First-principles data

Task: estimate the r²SCAN+rVV10 on rev-vdW-DF2 geometries result for an ordered monolayer of the amine C12H27N (R-NH2 → RNH2*, R = dodecyl) on Co(0001) (clean surface) (packing density 3.81 molecules/nm², 1 per supercell) (remark: not checked against measurements; uncertain by about 0.2 μB).
Answer: coating-induced spin moment change of the ferromagnetic slab -0.1 μB per molecule